Relaxed structures from a DFT study of these cases:
- a regular Si-Si bond with added Cl near the interface of nitrided SiO2 on Si(001)
- a regular Si-Si bond near the interface of nitrided SiO2 on Si(001)

They can include metastable forms and reference structures, such as a clean host or a free molecule. Learned potentials proposed many of the starting structures, and made any amorphous part.

A periodic cell (ClH5N9O79Si169, net moment 1 μB), relaxed in HSE06:
263
Lattice="12.1738 0 0 0 12.1738 0 0.1774 0.0424 29.7856" pbc="T T T"
O 0.74 5.755 0.158
O 4.876 9.835 0.19
O 7.215 2.593 0.336
Si 10.701 11.733 0.349
Si 1.613 0.296 0.381
Si 8.762 3.051 0.578
Si 4.025 5.38 0.574
Si 10.769 7.886 0.62
Si 6.368 10.364 0.628
Si 5.78 1.914 0.677
O 1.291 3.403 0.663
Si 3.427 9.274 0.735
Si 8.498 6.992 0.753
Si 0.075 6.34 1.576
Si 9.795 1.264 1.751
Si 1.414 2.206 1.769
Si 10.944 9.884 1.824
Si 4.859 3.665 1.916
Si 8.617 4.963 1.909
Si 3.759 7.289 1.894
Si 7.354 8.644 1.919
Si 6.104 0.037 2.014
Si 2.422 10.935 1.969
Si 11.646 1.844 3.116
Si 10.567 5.443 3.104
Si 1.841 6.759 3.137
Si 8.029 0.616 3.226
Si 6.741 4.324 3.21
Si 3.086 2.971 3.262
Si 5.563 7.917 3.254
Si 9.169 9.289 3.258
Si 0.6 10.306 3.254
Si 4.24 11.642 3.305
Si 0.042 0.028 4.537
Si 7.386 2.475 4.538
Si 11.066 3.651 4.533
Si 2.437 4.886 4.492
Si 9.866 7.331 4.451
Si 6.156 6.106 4.61
Si 1.257 8.512 4.594
Si 4.902 9.762 4.573
Si 3.708 1.246 4.693
Si 8.581 11.032 4.67
Si 5.582 1.859 5.948
Si 9.216 3.08 5.891
Si 0.674 4.278 5.919
Si 4.277 5.491 5.885
Si 8.038 6.724 5.87
Si 11.61 7.921 5.926
Si 3.092 9.138 5.931
Si 6.724 10.383 5.945
Si 1.844 0.627 5.954
Si 10.436 11.616 5.963
Si 7.387 8.537 7.25
Si 6.146 0.028 7.311
Si 9.815 1.272 7.287
Si 1.273 2.471 7.298
Si 4.922 3.687 7.269
Si 8.612 4.908 7.258
Si 0.06 6.102 7.278
Si 3.7 7.306 7.275
Si 11.03 9.759 7.287
Si 2.485 10.969 7.281
Si 7.994 0.628 8.634
Si 3.109 3.069 8.648
Si 6.759 4.305 8.603
Si 10.42 5.515 8.64
Si 1.885 6.703 8.648
Si 5.55 7.919 8.604
Si 9.192 9.155 8.631
Si 0.685 10.354 8.645
Si 4.304 11.593 8.644
Si 11.628 1.874 8.656
Si 0.076 0.023 9.976
Si 3.691 1.241 10.005
Si 7.376 2.468 9.951
Si 11.042 3.71 10.001
Si 2.521 4.894 10.027
Si 6.149 6.111 9.987
Si 9.797 7.334 10.001
Si 1.284 8.531 10.004
Si 4.928 9.746 9.968
Si 8.596 10.975 9.995
Si 5.552 1.849 11.3
Si 9.198 3.1 11.305
Si 7.966 6.699 11.349
Si 6.752 10.351 11.325
Si 10.442 11.58 11.33
Si 1.868 0.622 11.378
Si 0.692 4.288 11.381
Si 4.35 5.529 11.398
Si 11.621 7.963 11.356
Si 3.119 9.124 11.353
Si 6.128 0.017 12.646
Si 9.866 1.283 12.608
Si 5.011 3.665 12.686
Si 8.589 4.878 12.715
Si 0.084 6.146 12.694
Si 7.332 8.515 12.69
Si 11.014 9.781 12.74
Si 2.461 10.929 12.7
Si 1.288 2.454 12.754
Si 3.735 7.359 12.794
Si 8.022 0.68 13.867
Si 3.202 3.054 14.016
Si 10.43 5.536 14.016
Si 9.134 9.16 14.02
Si 4.296 11.548 14.006
Si 11.591 1.872 14.1
Si 6.805 4.235 14.127
Si 1.857 6.757 14.111
Si 0.66 10.361 14.135
Si 5.582 7.961 14.175
Si 8.453 11.057 15.234
Si 2.559 4.872 15.336
Si 3.773 1.204 15.352
Si 7.462 2.339 15.405
Si 11.078 3.794 15.433
Si 9.791 7.332 15.365
Si 12.188 0.028 15.47
Si 6.18 6.041 15.495
Si 4.951 9.863 15.519
Si 1.189 8.524 15.577
H 10.885 9.685 16.328
Si 10.371 11.098 16.526
Si 5.763 1.256 16.611
Si 1.862 0.893 16.687
Si 9.336 2.964 16.747
Si 0.932 3.901 16.676
Si 4.185 5.825 16.729
Si 7.94 6.974 16.719
Si 6.588 11.191 16.667
Si 11.532 7.669 16.847
Si 3.189 8.886 16.789
O 3.736 7.366 17.017
O 7.248 8.482 17.012
O 1.469 2.42 17.154
Cl 10.747 1.729 17.712
H 5.569 1.798 17.981
O 0.806 4.817 18.004
O 2.253 12.132 17.98
O 8.658 3.582 18.124
O 4.206 5.17 18.228
N 9.946 11.055 18.219
N 7.177 10.802 18.315
N 3.017 9.495 18.426
O 0.4 10.365 18.406
Si 7.043 9.094 18.514
Si 1.931 10.773 18.804
Si 8.394 6.649 19.012
O 5.567 8.749 19.036
Si 8.498 11.668 18.997
O 8.24 1.135 19.092
Si 11.188 7.412 19.248
Si 11.194 10.453 19.254
O 8.107 8.24 19.413
Si 8.29 2.733 19.482
O 7.16 5.764 19.549
Si 0.852 5.181 19.567
Si 4.067 8.746 19.601
Si 3.798 5.6 19.745
N 9.941 6.172 19.653
O 0.422 6.744 19.74
O 3.699 7.204 19.931
O 6.822 3.212 20.009
O 2.347 4.977 20.134
N 10.965 8.931 20.103
O 11.871 4.304 20.287
O 1.958 11.036 20.397
O 11.309 11.65 20.356
Si 6.524 4.709 20.584
O 8.717 11.243 20.552
Si 10.351 4.768 20.678
O 4.936 4.952 20.696
N 9.358 3.285 20.755
O 4.024 9.619 20.97
Si 10.055 11.67 21.383
Si 2.891 10.57 21.633
Si 10.694 8.978 21.824
O 7.319 5.001 21.968
O 9.855 0.899 22.057
O 10.478 5.316 22.219
Si 9.292 2.384 22.275
O 9.391 8.156 22.294
O 3.447 11.924 22.311
O 10.402 10.479 22.389
O 11.988 8.476 22.654
O 2.121 9.699 22.741
O 7.834 2.199 22.998
O 5.818 0.489 23.081
O 10.349 3.002 23.312
Si 7.013 5.645 23.414
Si 10.963 4.475 23.519
O 5.417 5.531 23.477
Si 4.284 0.297 23.565
O 0.395 4.425 23.627
O 7.394 7.208 23.588
Si 0.923 9.123 23.636
Si 8.702 8.156 23.769
Si 6.965 1.215 23.968
O 2.868 5.255 24.021
O 3.827 1.745 24.164
O 8.358 9.645 24.333
O 7.896 0.068 24.572
O 7.748 4.769 24.562
Si 4.346 5.429 24.647
O 1.406 7.942 24.624
O 0.365 10.312 24.564
Si 1.546 4.645 24.727
H 9.616 7.526 24.714
O 4.146 11.375 24.75
O 10.33 5.03 24.893
O 10.267 11.438 25.084
O 6.166 1.958 25.207
Si 8.711 10.996 25.167
Si 4.609 2.449 25.428
O 4.635 4.069 25.476
O 4.516 6.774 25.527
O 1.869 3.307 25.563
Si 8.947 4.638 25.648
Si 11.642 10.924 25.744
O 1.072 5.663 25.863
O 5.341 9.38 25.918
Si 0.874 7.234 25.977
Si 4.342 10.645 26.16
O 9.042 3.151 26.275
O 11.479 7.432 26.255
Si 5.247 7.853 26.488
O 0.319 12.059 26.506
O 2.966 9.997 26.735
O 8.356 10.784 26.727
O 6.721 7.36 26.847
N 3.769 2.051 26.903
O 8.698 5.659 26.852
O 11.245 9.873 26.896
Si 2.285 2.937 27.085
O 1.674 7.783 27.254
O 9.199 8.197 27.277
Si 10.795 8.406 27.34
O 4.829 11.75 27.257
O 10.795 1.516 27.501
Si 8.138 7.006 27.511
Si 9.388 2.281 27.605
O 1.154 2.016 27.734
Si 12.232 0.854 27.777
H 7.266 1.356 27.811
O 4.27 7.942 27.778
Si 2.851 8.734 27.75
N 8.231 1.061 27.875
Si 4.202 0.855 28.056
O 2.332 4.238 28.073
Si 8.443 11.563 28.142
O 11.325 8.112 28.822
O 9.526 3.324 28.855
O 9.866 11.346 28.912
O 2.946 0.435 28.99
O 5.342 1.486 29.018
O 7.953 6.776 29.084
O 7.307 10.862 29.054
H 5.106 5.627 29.199
O 2.564 9.184 29.259
N 0.21 0.121 29.36
Si 2.085 4.693 29.627

A periodic cell (ClH5N9O79Si169, net moment 1 μB), relaxed in HSE06:
263
Lattice="12.1738 0 0 0 12.1738 0 0.1774 0.0424 29.7856" pbc="T T T"
O 0.742 5.753 0.159
O 4.879 9.832 0.189
O 7.219 2.591 0.339
Si 10.704 11.73 0.345
Si 1.615 0.296 0.378
Si 8.767 3.046 0.577
Si 4.026 5.374 0.576
Si 10.77 7.881 0.615
Si 6.371 10.36 0.626
Si 5.784 1.913 0.68
O 1.291 3.401 0.668
Si 3.428 9.272 0.731
Si 8.499 6.989 0.751
Si 0.076 6.337 1.576
Si 9.798 1.259 1.752
Si 1.415 2.202 1.771
Si 10.949 9.88 1.82
Si 4.86 3.661 1.921
Si 8.619 4.96 1.907
Si 3.76 7.286 1.891
Si 7.356 8.64 1.919
Si 6.107 0.034 2.014
Si 2.426 10.934 1.968
Si 11.648 1.839 3.119
Si 10.567 5.439 3.105
Si 1.844 6.755 3.138
Si 8.032 0.613 3.227
Si 6.744 4.321 3.212
Si 3.087 2.965 3.268
Si 5.564 7.914 3.254
Si 9.174 9.285 3.254
Si 0.604 10.301 3.252
Si 4.244 11.639 3.307
Si 0.045 0.022 4.539
Si 7.388 2.472 4.542
Si 11.066 3.648 4.535
Si 2.438 4.882 4.495
Si 9.866 7.328 4.451
Si 6.157 6.104 4.612
Si 1.261 8.506 4.595
Si 4.906 9.758 4.574
Si 3.709 1.241 4.7
Si 8.587 11.026 4.669
Si 9.217 3.078 5.896
Si 0.673 4.275 5.922
Si 4.278 5.486 5.889
Si 8.038 6.721 5.873
Si 11.611 7.916 5.924
Si 3.097 9.132 5.933
Si 6.731 10.377 5.944
Si 1.845 0.616 5.963
Si 5.585 1.858 5.955
Si 10.44 11.61 5.966
Si 6.153 0.022 7.309
Si 9.818 1.267 7.289
Si 1.274 2.466 7.299
Si 4.926 3.688 7.279
Si 8.614 4.908 7.265
Si 0.057 6.1 7.281
Si 3.703 7.3 7.282
Si 7.386 8.532 7.256
Si 11.033 9.75 7.289
Si 2.484 10.953 7.291
Si 7.999 0.625 8.636
Si 3.107 3.068 8.65
Si 6.764 4.311 8.617
Si 1.881 6.704 8.65
Si 5.551 7.913 8.617
Si 9.198 9.146 8.633
Si 4.314 11.581 8.639
Si 11.631 1.867 8.659
Si 10.421 5.512 8.65
Si 0.682 10.333 8.661
Si 3.7 1.23 9.989
Si 7.384 2.468 9.955
Si 11.044 3.702 10.007
Si 2.516 4.899 10.025
Si 6.163 6.118 10.013
Si 9.801 7.332 10.017
Si 1.272 8.508 10.036
Si 4.918 9.739 9.979
Si 8.6 10.966 9.989
Si 0.08 12.185 9.977
Si 5.551 1.853 11.29
Si 9.205 3.09 11.318
Si 6.758 10.339 11.316
Si 10.444 11.564 11.326
Si 1.888 0.608 11.363
Si 0.695 4.283 11.384
Si 4.339 5.544 11.395
Si 7.984 6.712 11.387
Si 11.611 7.926 11.405
Si 3.103 9.131 11.377
Si 9.869 1.258 12.608
Si 6.119 12.181 12.613
Si 1.329 2.444 12.718
Si 4.996 3.673 12.664
Si 8.599 4.867 12.738
Si 7.35 8.542 12.727
Si 2.442 10.941 12.735
Si 12.225 6.088 12.758
Si 3.729 7.367 12.807
Si 11.017 9.777 12.755
Si 8.007 0.647 13.846
Si 11.662 1.814 14.04
Si 3.212 3.057 14.016
Si 4.313 11.543 13.999
Si 6.784 4.253 14.103
Si 10.419 5.409 14.131
Si 1.846 6.755 14.119
Si 9.171 9.161 14.072
Si 5.581 7.974 14.186
Si 0.63 10.365 14.187
Si 3.807 1.2 15.333
Si 7.413 2.344 15.311
Si 2.56 4.881 15.333
Si 8.512 11.087 15.282
Si 9.797 7.288 15.371
Si 12.197 0.056 15.531
Si 11.089 3.568 15.49
Si 6.18 6.049 15.489
Si 4.966 9.878 15.534
Si 1.192 8.528 15.584
Si 5.796 1.267 16.609
Si 1.923 0.918 16.701
Si 0.954 3.89 16.681
Si 4.186 5.841 16.718
Si 7.938 6.975 16.718
Si 6.62 11.203 16.682
Si 10.097 12.077 16.671
Si 3.191 8.905 16.795
Si 11.388 8.079 16.869
H 10.813 9.453 16.897
Si 9.801 2.329 17.04
O 3.728 7.379 17.008
O 7.244 8.481 17.011
O 1.641 2.471 17.145
H 5.586 1.842 17.962
O 8.776 3.217 18.026
O 0.751 4.859 17.971
O 2.327 12.159 17.99
O 4.224 5.188 18.214
N 9.939 11.268 18.226
N 7.173 10.791 18.343
N 3.01 9.506 18.433
O 0.414 10.465 18.386
Cl 11.317 1.999 18.529
Si 7.03 9.087 18.516
Si 1.951 10.81 18.81
Si 8.407 6.667 19.009
O 5.556 8.732 19.029
Si 8.465 11.648 19.085
Si 11.188 7.461 19.226
Si 11.19 10.552 19.203
O 8.19 1.078 19.282
O 8.104 8.249 19.413
Si 8.31 2.69 19.501
Si 0.843 5.226 19.54
O 7.178 5.768 19.524
Si 4.059 8.752 19.604
Si 3.801 5.61 19.729
N 9.952 6.201 19.653
O 0.434 6.798 19.684
O 6.842 3.242 19.948
O 3.69 7.21 19.935
N 10.954 8.999 20.048
O 2.342 4.992 20.086
O 11.888 4.389 20.335
O 1.973 11.057 20.404
O 11.328 11.661 20.39
Si 6.532 4.719 20.559
O 8.744 11.138 20.6
Si 10.351 4.805 20.698
O 4.942 4.959 20.675
N 9.351 3.321 20.768
O 4.031 9.627 20.971
Si 10.069 11.665 21.406
Si 2.905 10.585 21.637
Si 10.715 9.015 21.785
O 7.315 5.007 21.949
O 9.815 0.905 22.041
O 10.453 5.337 22.247
Si 9.295 2.402 22.277
O 9.412 8.189 22.255
O 3.468 11.938 22.311
O 10.451 10.494 22.423
O 12.02 8.486 22.586
O 2.14 9.719 22.752
O 7.843 2.227 23.019
O 5.833 0.509 23.081
O 10.375 3.001 23.304
Si 7.029 5.653 23.398
Si 10.967 4.481 23.527
O 5.432 5.549 23.476
Si 4.301 0.312 23.566
O 0.401 4.446 23.626
O 7.428 7.213 23.56
Si 0.924 9.123 23.612
Si 8.731 8.17 23.733
Si 6.978 1.23 23.977
O 2.881 5.255 24.012
O 3.839 1.759 24.164
O 8.371 9.649 24.319
O 7.763 4.776 24.547
O 7.904 0.074 24.574
Si 4.357 5.437 24.642
O 1.392 7.931 24.595
O 0.353 10.294 24.556
Si 1.558 4.653 24.722
H 9.657 7.543 24.669
O 4.165 11.389 24.749
O 10.341 5.015 24.911
O 10.27 11.445 25.09
O 6.174 1.964 25.219
Si 8.716 10.997 25.162
Si 4.618 2.46 25.431
O 4.648 4.08 25.475
O 4.514 6.785 25.52
O 1.875 3.312 25.558
Si 8.947 4.633 25.647
Si 11.644 10.916 25.74
O 1.097 5.67 25.865
O 5.349 9.387 25.918
Si 0.877 7.239 25.962
O 11.481 7.424 26.247
Si 4.354 10.656 26.159
O 9.032 3.143 26.274
Si 5.248 7.86 26.484
O 0.325 12.047 26.503
O 2.975 10.014 26.731
O 8.355 10.778 26.721
O 6.718 7.359 26.846
N 3.773 2.058 26.902
O 8.687 5.65 26.852
O 11.244 9.865 26.892
Si 2.285 2.938 27.08
O 1.671 7.808 27.233
O 9.199 8.188 27.265
Si 10.795 8.396 27.331
O 4.839 11.759 27.259
O 10.796 1.509 27.492
Si 8.135 7.002 27.506
Si 9.389 2.274 27.602
O 1.154 2.013 27.723
Si 2.852 8.747 27.742
Si 12.235 0.849 27.769
H 7.268 1.347 27.803
O 4.268 7.948 27.772
N 8.233 1.054 27.876
Si 4.206 0.863 28.056
O 2.328 4.235 28.074
Si 8.446 11.555 28.138
O 11.322 8.1 28.815
O 9.531 3.314 28.854
O 9.869 11.341 28.909
O 2.949 0.439 28.987
O 5.343 1.492 29.02
O 7.954 6.778 29.081
O 7.312 10.854 29.053
H 5.108 5.62 29.201
O 2.565 9.189 29.254
N 0.212 0.12 29.355
Si 2.086 4.688 29.628
